Compound	Symmetry	System	Functional	Remark	Result
LiSi₂N₃	Cmc2₁	Vac_Li center, in the growth regime where the defect forms most readily	r2SCAN with HSE06 band edges	further charges may be stable	formation energy E_f of the defect with charge 0 for a Fermi level at the top of the valence band 2.42 eV; formation energy E_f of the defect with charge -1 for a Fermi level at the top of the valence band 3.74 eV
Al2GeO4F2	Pnma	O vacancy, site 4c at 0.03 0.25 0.28	DD-RSH-CAM	further charges may be stable	(+2/+1) level relative to the valence band maximum 4.25 eV; (+2/+1) level's depth below the conduction band minimum 4.87 eV; (+1/0) level relative to the valence band maximum 4.38 eV; donor ionization energy (+1/0) 4.75 eV
K₄Na₂Si₆O₁₅	C2/c	(101̄) surface plane, top layer K, then K, Na, O, O, O and Si, from the bulk band edges	r2SCAN	-	ionisation energy 3.64 eV
In₂MoO₄(TeO₃)₂	P2₁/c	Nb_Mo center	r2SCAN+rVV10 with HSE06 band edges	-	(+1/-1) level relative to the valence band maximum 1.58 eV; (+1/-1) level's depth below the conduction band minimum 2.34 eV
CrB-type NbB	-	Vac_Nb[0] center, Nb-rich chemical potentials	r2SCAN	-	E_f 4.94 eV
SrSb₂F₁₂	P1̄	-	r2SCAN+rVV10	-	nearest-neighbour Sb–F distance 1.85 Å; nearest-neighbour Sr–F distance 2.61 Å
LaAu2	P6/mmm	Au and La on each other's sites, charge: 0	r2SCAN	ends as another defect, in which an exchanged atom lies far from the site that it was given	close anti-site pair energy 3.85 eV
Ba2Ga	I4/mmm	-	r2SCAN+rVV10	-	monolayer strain on release from the crystal -1.2 %; d_interlayer (bulk) 7.46 Å; closest atomic contact between neighboring layers 4.79 Å
CaGe₂O₅	Pbam	Oᵢ center	r2SCAN with HSE06 band edges	further charges may be stable	unpaired-electron count n_unp at a net charge of +1 1; unpaired-electron count n_unp at a net charge of 0 0.00; unpaired-electron count n_unp at a net charge of -1 1; unpaired-electron count n_unp at a net charge of -2 0.00
TaPd	P4/nmm	dilute Si solute	r2SCAN	it replaces Ta; with a chemical potential of -0.13 eV for the replaced atom	ΔH_sol (elemental solute reference) -0.28 eV
orthorhombic Ca₂Si	-	Vac_Ca center, 4c site (0.02, 0.25, 0.18), most favorable growth conditions for this defect	r2SCAN with HSE06 band edges	-	formation energy E_f of the defect with charge +2 for a Fermi level at the top of the valence band 2.77 eV; formation energy E_f of the defect with charge 0 for a Fermi level at the top of the valence band 2.25 eV; formation energy E_f of the defect with charge -1 for a Fermi level at the top of the valence band 2.26 eV; formation energy E_f of the defect with charge -2 for a Fermi level at the top of the valence band 2.31 eV
Mn2VAl	Fm-3m	(110) surface, ending in Mn2VAl over Mn2VAl	r2SCAN	-	average surface stress (fxx + fyy)/2 (positive in tension) 0.1 N/m